Calculated properties

Formula & Space group & Method & Result \\
\hline
Cu2Y2P3 & C2/m, no. 12 & r2SCAN & bulk modulus B 104 GPa \\
RhMgCa2O6 & P21/c, no. 14 & r2SCAN & bulk modulus B 145 GPa \\
AuTeSe & P3m1, no. 156 & r²SCAN+rVV10 & σ_abs/V for a small spherical nanoparticle in water at λ = 400–700 nm 15 μm²/μm³; σ_abs/V for a small spherical nanoparticle in water at λ = 700–1350 nm 1.4 μm²/μm³ \\
GaNi2LaGe & P4/nmm, no. 129 & r2SCAN & Ga NQCC (absolute value) 12.3 MHz; max. NQR freq. (Ga) 6.13 MHz; Vzz at the Ge nucleus 0.54 ×10²¹ V/m²; EFG asymmetry parameter η at the Ge site 0.00; Ge NQCC (absolute value) 2.54 MHz; max. NQR freq. (Ge) 0.424 MHz \\
Ga4NiCo2Mn & R-3m, no. 166 & r2SCAN & DOS at the Fermi level 0.30 per eV per atom \\
Zn2PaI8 & C2/m & r²SCAN+rVV10 shifted to the HSE06 gap & static refractive index n(0) 1.83; high-frequency dielectric constant 3.37; refractive index n (λ = 589 nm) 1.88; zero-frequency electronic birefringence Δn(0) 0.052; birefringence value (Δn) at λ = 589 nm 0.060; Abbe number (νd) 27 \\
ordered Ba0.5Sr0.5Si & Pmc21, no. 26 & r2SCAN & imaginary part of the interband dielectric function at 0.5 eV 9.9; imaginary part of the interband dielectric function at 0.75 eV 11; imaginary part of the interband dielectric function at 1 eV 15; imaginary part of the interband dielectric function at 1.25 eV 10; imaginary part of the interband dielectric function at 1.5 eV 7.5; imaginary part of the interband dielectric function at 2 eV 14 \\
C20H11NO2 & C2/c, no. 15 & r²SCAN+rVV10 & average net Bader charge per C atom 0.14 e; average net Bader charge per H atom 0.08 e; average net Bader charge per O atom -1.19 e; average net Bader charge per N atom -1.35 e \\
ordered MnAs0.5P0.5 & P-6m2, no. 187 & r2SCAN & logarithmic derivative of the magnetic moment with respect to volume 0.97; bulk modulus 73.0 GPa \\
GaSc6S5 & C2/m, no. 12 & r2SCAN & DOS at the Fermi level 0.40 per eV per atom \\
In6CuNiBa2 & R-3m, no. 166 & r2SCAN & imaginary part of the interband dielectric function at 3 eV 11; imaginary part of the interband dielectric function at 5 eV 4.4 \\
ZnCr4C2As & P-6m2, no. 187 & r2SCAN & magnetization M 0.00 μ_B/atom \\